Simulation summary

1. amorphous oxide with a metal composition of In:Ga:Zn = 2:3:1, O atom (bonded to 2 In and 1 Ga; 2.95 Å from the defect) at an O vacancy holding two H (charge +2; as one H on metal and a hydroxyl; the missing O was bonded to 1 In and 2 Ga; nearest metals Ga at 1.9 Å, In at 2.1 Å, Ga at 2.5 Å, In at 3.1 Å and Ga at 3.5 Å): HSE06 on r²SCAN geometries (remark: such values missed their lab check; a learned potential made the glass) ¹⁷O quadrupolar coupling constant C_Q 5.57 MHz
2. bare Co(0001), C atom (bonded to 3 H and C) of intact adsorbed EtCOOH, coverage 1.19 per nm²: PBEsol ΔSCF on r²SCAN+rVV10 geometries (remark: not checked against measurements; the hole is probably overscreened in this small cell) C 1s core-level shift vs. C bonded to 3 H and C in gaseous propanoic acid (adsorbate-free surface work function added) -0.59 eV
3. C-doped Σ17(530)[001] symmetric tilt grain boundary in bcc W, interstitial dopant, areal concentration 3.42×10¹⁸ m⁻²: r²SCAN (remark: the solute changed the boundary's structure) minimum C-W internuclear distance 2.19 angstrom, Q_Bader of solute C -1.52 e, additional expansion perpendicular to the boundary plane vs. the clean boundary 0.04 angstrom
4. a shorted capacitor of tetragonal (P4mm) BaTiO3 (001) between Pt(001) electrodes, 17 cation planes thick, ending in BaO, fcc Pt strained to fit the film, abrupt single-domain model, with Pb in place of all the outermost cations at its top interface, polarized toward the top interface: PBEsol on r²SCAN+rVV10 geometries (remark: not checked against measurements) electron barrier shift ΔΦ_e at the upper interface (nonstoichiometric minus stoichiometric) -0.45 eV
5. monoclinic HfO2 in P21/c, C on O's site next to Ca on Hf's site, charge -1, spin 1/2, on the O site with 3 Hf at a mean 2.08 Å, about C1 symmetry, nucleus: Ca with 6 O at 2.20 to 2.41 Å, part of the defect, 2.93 Å from the atom with the most spin: DD-PBE0 on HSE06 geometries eQV_zz/h for ⁴³Ca -3.90 MHz, net unpaired spin inside the atomic Voronoi polyhedron 0.000 electrons
6. Si₂H₆* dissociation to 2 SiH₃* on Mo(321) pre-covered with 6.3 Br atoms/nm², A = 1.11 nm²: harmonic transition-state theory on optB88-vdW//rev-vdW-DF2 (remark: the same calculation in rev-vdW-DF2 missed its lab check on clean surfaces' barriers; the barrier may be far too high, as the path may not begin at the reactant's lowest pose; the layer rearranges into a higher form than its reference, and a lower one may exist; only an estimate, as no saddle converged) log10 of the probability of reaction per impinging gas molecule at 300 °C, provided the layer does not block it -2.9
7. non-crystalline In-Ga oxide of metal composition In:Ga = 1:1, hydroxyl's O at interstitial H (charge +1): HSE06 ΔSCF on r²SCAN geometries (remark: a learned potential made the glass; without the cell's charged background, about 0.2 eV higher per unit of positive charge; some sites include a lasting rearrangement of the glass) average O 1s binding energy shift of 32 sites with respect to the O average in the defect-free film 1.37 eV, O 1s core-level binding energy shift relative to the O average in the defect-free film (minimum over 32 sites) 0.50 eV, O 1s core-level binding energy shift relative to the O average in the defect-free film (maximum over 32 sites) 2.13 eV, O 1s ⟨ΔE_b⟩ over the 5 sites with bonds to 2 In (zero at the mean O binding energy of the film without defects) 1.10 eV, O 1s core-level shift (CLS) from the mean O 1s binding energy of the defect-free film, averaged over the 9 sites with 2 In and 1 Ga nearest neighbours 1.43 eV, O 1s ⟨ΔE_b⟩ over the 5 sites with bonds to 3 In (zero at the mean O binding energy of the film without defects) 1.48 eV
8. low-density amorphous InGaZnO₄ (5.24 g/cm³), O atom (neighbours In at 2.07 Å (which has 5 O), In at 2.13 Å (6 O), In at 2.15 Å (5 O)), undefected host, quenched structure no. 6, broadening width 1 eV, energies corrected to reproduce the experimental peak in ZnO: LAK with a full core hole on r²SCAN geometries (remark: not checked against measurements; a learned potential made the glass) cross section at the 1st of 4 maxima in the O K-edge NEXAFS spectrum 0.95 Mb, σ_peak (O K-edge, 2nd of 4 peaks) 0.67 Mb, absolute height of the 3rd of 4 oxygen K-edge absorption peaks 0.59 Mb, photoabsorption cross-section σ at O K-edge peak 4 of 4 0.39 Mb